Calculations on the surface step RhCl(PF₃)₂* + B* → Rh(PF₃)₂* + BCl* on an Rh(211) slab carrying 11.2 preadsorbed B atoms per nm² (slab area 1.78 × 10⁻¹⁴ cm² per cell) with RPBE//rev-vdW-DF2 (remark: the surface itself rearranges; a bond is so stretched that an adsorbate may be little more than its pieces; it may split as it lands) yield an Ea relative to separately adsorbed reactants of 0.56 eV.
Calculations on the elementary step HF(ads) + O(ads) → OH(ads) + F(ads) on Pt(111) with r2SCAN+rVV10//rev-vdW-DF2 (remark: the same calculation in rev-vdW-DF2 missed its lab check; the top lies below the separated reactants or products) yield an Ea relative to separately adsorbed reactants of 0.28 eV.
Calculations on the reaction ZrCp2Cl2* + Al(C2H5)3* → Al(C2H5)3Cl* + ZrCp2Cl* on Al-terminated D023-ZrAl3(110) with optB88-vdW//rev-vdW-DF2 (remark: the same calculation in rev-vdW-DF2 missed its lab check) yield an Ea relative to separately adsorbed reactants of 0.43 eV.
Calculations on the reaction HfCpNCl* + H* → HfCpN* + HCl* on Hf/N-terminated HfN(100) with optB88-vdW//rev-vdW-DF2 (remark: the same calculation in rev-vdW-DF2 missed its lab check; only an estimate, as no saddle converged; a reactant or product has no intact minimum) yield an Ea relative to separately adsorbed reactants of 3.71 eV.
With r2SCAN+rVV10//rev-vdW-DF2, we obtain for the surface step Ir(CH₂CHCH₂)₃* + O* → Ir(CH₂CHCH₂)₂(CH₂CCH₂)* + OH* on an Ir(111) slab carrying 7.4 preadsorbed O atoms per nm² (slab area 1.61 × 10⁻¹⁴ cm² per cell) (remark: the same calculation in rev-vdW-DF2 missed its lab check on clean surfaces' barriers; the barrier may be too low, as DFT didn't follow the whole path) an Ea relative to separately adsorbed reactants of 0.45 eV.